Computed values

Task: estimate the DFT (r2SCAN) result for Mg2ZrCu [I4/mmm].
Answer: near-Fermi-level density of states (DOS, window half-width ≈ 0.2 eV) 0.449 states/eV per atom

Q: What does TPSS give for Ca₃Au₂AgTl₃ [P-62m, no. 189] (+3% biaxial strain in the (0001) plane) (remark: doubtful)?
A: The near-Fermi-level density of states (DOS, window half-width ≈ 0.2 eV) is 0.566 states/eV per atom.